crystal	case	method	remark	Ga 2p3/2 BE shift from the substrate signal [eV]
hydroxylated β-Ga₂O₃(010) surface with 5.8 terminal and 5.8 bridging OH groups per nm²	surface Ga atom (bonded to 4 O, and to 2 O of the adsorbate; 1.9 Å below the adsorbate-free surface's top heavy atom) beside the adsorbed product of the step OH* + HCOOH → O2CH* + H2O, at a coverage of 0.73/nm²	HSE06 ΔSCF on r²SCAN+rVV10 geometries	its lab check passed, but had no case like this; the product may have lower forms	0.19
amorphous InGaZnO₄ with a surface OH density of 6.9 nm⁻²	Ga atom (bonded to 3 N, and to O of the surface) of intact adsorbed Ga(NMe2)3, at a coverage of 0.86/nm²	PBEsol ΔSCF on r²SCAN+rVV10 geometries	its lab check passed, but had no case like this; one small patch, and a learned potential made the glass; the surface is metastable, as it has a lower form; a bond of the surface opens	0.34